DFT results

r2SCAN+U run on LiAc3Cr2O9 (C2, No. 5) finished: electron effective mass along b = 9.2 m0, a-axis electron effective mass = 27 m0
r2SCAN meta-GGA run on K2CdZn2O4 (C2/m, No. 12) finished: O 2p electron count per atom (filled states) = 5.3, centre of gravity of the occupied O 2p states with respect to the top of the valence band = -2.25 eV
r2SCAN+rVV10 run on Sr3InO (P6_3/mmc, No. 194) finished: reflectance at 450 nm = 33 %, reflectance at 550 nm = 52 %, reflectance at 633 nm = 50 %, reflectance at 650 nm = 48 %
r2SCAN meta-GGA run on Er4Pt9Al24 (P-1, No. 2) finished: number of interstitial electrons per formula unit = 0.52
r2SCAN+rVV10 run on Nb2RhTe6 (C2/m, No. 12) finished: imaginary part of the interband dielectric function at 3 eV = 12, imaginary part of the interband dielectric function at 5 eV = 8.7
r2SCAN+U run on RaCrF6 (C2/m, No. 12) finished: volume per atom = 14.7 Å³ per atom
r2SCAN+rVV10 run on BaLaAgS3 (Pnma) finished: ΔE(VB1–VB2) = 0.08 eV
r2SCAN meta-GGA run on Sc6Zn23Ge (Fm-3m) finished: V_zz(Sc) = 0.26 ×10²¹ V/m², EFG asymmetry parameter η at the Sc site = 0.00, modulus of the scandium nuclear quadrupole coupling e²Qq/h = 1.40 MHz, highest zero-field quadrupole resonance frequency of the Sc nuclei = 0.299 MHz, V_zz(Ge) = 0.00 ×10²¹ V/m²
r2SCAN meta-GGA run on WRh2Cu (Pmmn, No. 59) finished: σ_abs/V for a small spherical nanoparticle in water at λ = 400–700 nm = 7.8 μm²/μm³, σ_abs/V for a small spherical nanoparticle in water at λ = 700–1350 nm = 3.6 μm²/μm³
r2SCAN meta-GGA run on SrLaIn (P6_3/mmc, No. 194) finished: formation energy = -0.50 eV/atom
r2SCAN+U run on VSbF5 (C2/c, No. 15) finished: bulk-to-shear modulus ratio = 2.75, P-wave velocity V_P = 3.72 km s⁻¹, transverse sound velocity = 1.84 km s⁻¹, Debye sound velocity v_D = 2.07 km s⁻¹, θ_Debye = 248 K, theoretical minimum κ_L = 0.67 W/mK
r2SCAN meta-GGA run on YSc4Ni5 (P4/mmm, No. 123) finished: free-carrier plasma energy without interband screening = 5.20 eV, lowest principal unscreened plasma frequency = 3.19 eV, energy of the lowest-lying plasmon = 13.12 eV, Q_LSP (−ε′/ε″) at 633 nm = 0.23, α_s (opaque sample) = 41 %, VLT (10 nm film) = 46 %